First-principles data

formula & symmetry & system & functional & result \\
\hline
CaRh$_{2}$B$_{2}$ & Fddd, #70 & (111) slab, top layer Ca, then B & r2SCAN & outward relaxation of surface Ca atoms relative to the slab center -0.05 Å \\
Ca$_{4}$PNSe & Cmcm, #63 & (110) slab, top layer a half-occupied layer of Ca, then Ca & r2SCAN & outward relaxation of surface Ca atoms relative to the slab center -0.41 Å \\
NbSiP & P4/nmm, #129 & (100) slab, top layer a half-occupied layer of NbSiP, then NbSiP & r2SCAN & outward relaxation of surface Si atoms relative to the slab center 0.04 Å; outward relaxation of surface Nb atoms relative to the slab center -0.20 Å; outward relaxation of surface P atoms relative to the slab center -0.25 Å \\
KAlTe2 & I4/mcm & (101) surface, ending in Te over KAl & r²SCAN+rVV10 & outward relaxation of surface Te atoms relative to the slab center 0.25 Å \\
Nb$_{3}$AlC & Cmcm, #63 & (130) slab, top layer Al, then 3 Nb & r2SCAN & outward relaxation of surface Al atoms relative to the slab center 0.18 Å \\
Mg8ZnGa2 & C2/m & (100) surface, ending in Mg over Ga, Mg and Mg & r2SCAN & outward relaxation of surface Mg atoms relative to the slab center -0.25 Å \\
NaEu(C$_{2}$O$_{4}$)(SO$_{3}$)·3H$_{2}$O & P$\bar{1}$, #2 & (110) slab, top layer O (out of OH$_{2}$), then H, OS, O, 2 H (out of OH$_{2}$) and H & r²SCAN+rVV10 & outward relaxation of surface O atoms relative to the slab center 0.23 Å \\
Ba$_{3}$Sc$_{4}$O$_{9}$ & R$\bar{3}$m, #166 & (0001) slab, top layer Sc, then 3 O & r2SCAN & outward relaxation of surface Sc atoms relative to the slab center -0.39 Å \\
LaYCuSi3 & Fmmm & (010) surface, ending in half a plane of LaY over CuSi3 & r2SCAN & outward relaxation of surface La atoms relative to the slab center -0.12 Å; outward relaxation of surface Y atoms relative to the slab center -0.41 Å \\
Ca4Hf4O11 & Pm & (010) surface, ending in half a plane of Ca2O over 2 O & r2SCAN & outward relaxation of surface O atoms relative to the slab center -0.01 Å \\
CaIn$_{5}$O$_{8}$ & F$\bar{4}$3m, #216 & (100) slab, top layer a half-occupied layer of In, then 2 O & r2SCAN & outward relaxation of surface In atoms relative to the slab center 0.05 Å \\
Sm(SeO$_{3}$)Cl & Pnma, #62 & (101) slab, top layer O, then Se & r2SCAN & outward relaxation of surface O atoms relative to the slab center -0.14 Å \\
Ag$_{2}$HgSiS$_{4}$ & I$\bar{4}$2m, #121 & (110) slab, top layer a half-occupied layer of Ag, then S & r2SCAN & outward relaxation of surface Ag atoms relative to the slab center -0.80 Å \\
YIr$_{2}$B$_{2}$ & Fddd, #70 & (111) slab, top layer Y, then B & r2SCAN & outward relaxation of surface Y atoms relative to the slab center -0.26 Å \\
Al2SbP & I-42d & (110) surface, ending in Al over SbP & r²SCAN+rVV10 & outward relaxation of surface Al atoms relative to the slab center -0.55 Å \\
BaZn$_{2}$(BO$_{3}$)$_{2}$ & P2$_{1}$2$_{1}$2$_{1}$, #19 & (001) slab, top layer a half-occupied layer of O, then Ba, B, O, Zn, 3 O, Zn, BO, BO, Zn, 3 O, Zn, O, B, Ba, 2 O and Ba & r2SCAN & outward relaxation of surface O atoms relative to the slab center -0.13 Å \\
Ba4IrO6 & R-3c & (11-20) surface, ending in 2 Ba over 2 O & r2SCAN & outward relaxation of surface Ba atoms relative to the slab center -0.19 Å \\
magnesium heptaboride (MgB$_{7}$) & Imma, #74 & (110) slab, top layer a half-occupied layer of Mg, then 2 B & r2SCAN & outward relaxation of surface Mg atoms relative to the slab center 0.23 Å \\
Mg$_{2}$CdZnSe$_{4}$ & I$\bar{4}$2m, #121 & (102) slab, top layer Mg$_{2}$CdZnSe$_{4}$, then Mg$_{2}$CdZnSe$_{4}$ & r²SCAN+rVV10 & outward relaxation of surface Se atoms relative to the slab center 0.16 Å; outward relaxation of surface Mg atoms relative to the slab center -0.43 Å; outward relaxation of surface Cd atoms relative to the slab center -0.47 Å; outward relaxation of surface Zn atoms relative to the slab center -0.51 Å \\
SrMg$_{2}$Pd & Cmcm, #63 & (100) slab, top layer SrMg$_{2}$Pd, then SrMg$_{2}$Pd & r2SCAN & outward relaxation of surface Sr atoms relative to the slab center -0.05 Å; outward relaxation of surface Pd atoms relative to the slab center -0.23 Å; outward relaxation of surface Mg atoms relative to the slab center -0.06 Å \\
La$_{2}$C$_{2}$Cl & C2/c, #15 & (100) slab, top layer a half-occupied layer of Cl, then La & r2SCAN & outward relaxation of surface Cl atoms relative to the slab center -0.21 Å \\
Lu$_{2}$TiO$_{5}$ & Pnma, #62 & (001) slab, top layer LuO, then O & r2SCAN & outward relaxation of surface Lu atoms relative to the slab center -0.12 Å; outward relaxation of surface O atoms relative to the slab center 0.08 Å \\
Tm2ReB6 & Pbam & (100) surface, ending in B over half a plane of B and Tm & r2SCAN & outward relaxation of surface B atoms relative to the slab center -0.31 Å \\
Ni(VO)2(PO4)2 & P21/c & (10-1) surface, ending in V over 2 O & r²SCAN+U & outward relaxation of surface V atoms relative to the slab center -0.21 Å \\